Calculated properties

## chalcopyrite AgGaTe2
r2SCAN+rVV10, for one domain at 0 K results
size of the longitudinal piezoelectric coefficient d along c: 0.0 pC/N

## Sc2GeO5 [Amm2]
r2SCAN, for one domain at 0 K results
size of the longitudinal piezoelectric coefficient d along c: 0.8 pC/N

## B3 AlAs
PBEsol, for one domain at 0 K results
size of the longitudinal piezoelectric coefficient d along c: 0.0 pC/N

## Cr3MoO6 [R3]
r2SCAN+U, for one domain at 0 K results
size of the longitudinal piezoelectric coefficient d along c: 1.3 pC/N

## Pb3CrO6 [Cmc21]
PBEsol, for one domain at 0 K results
size of the longitudinal piezoelectric coefficient d along c: 2.8 pC/N

## ScSbO3 [R3m]
r2SCAN, for one domain at 0 K results
size of the longitudinal piezoelectric coefficient d along c: 4.5 pC/N

## Fe7Ge5O18 [P1]
r2SCAN+U+rVV10, for one domain at 0 K results
size of the longitudinal piezoelectric coefficient d along c: 1.0 pC/N

## AgZn2InTe4 [I-42m]
r2SCAN+rVV10, for one domain at 0 K results
size of the longitudinal piezoelectric coefficient d along c: 0.0 pC/N

## ZnScGaO4 [R3m]
r2SCAN, for one domain at 0 K results
size of the longitudinal piezoelectric coefficient d along c: 2.8 pC/N

## Hg2BeTe3 [Imm2]
r2SCAN, for one domain at 0 K results
size of the longitudinal piezoelectric coefficient d along c: 2.2 pC/N

## zinc-blende MgSe [F-43m]
r2SCAN, for one domain at 0 K results
size of the longitudinal piezoelectric coefficient d along c: 0.0 pC/N

## alpha-BiFeO3
r2SCAN, for one domain at 0 K results
size of the longitudinal piezoelectric coefficient d along c: 17.1 pC/N

## Sm3AlS6 [Cmc21]
r2SCAN, for one domain at 0 K results
size of the longitudinal piezoelectric coefficient d along c: 0.7 pC/N

## Rb2S3 [Cmc21]
r2SCAN+rVV10, for one domain at 0 K results
size of the longitudinal piezoelectric coefficient d along c: 3.4 pC/N

## Sr2CoSi2O7 [P-421m]
r2SCAN+U, for one domain at 0 K results
size of the longitudinal piezoelectric coefficient d along c: 0.0 pC/N

## Bi2TeS2 [R3m]
r2SCAN+rVV10, for one domain at 0 K results
size of the longitudinal piezoelectric coefficient d along c: 17.4 pC/N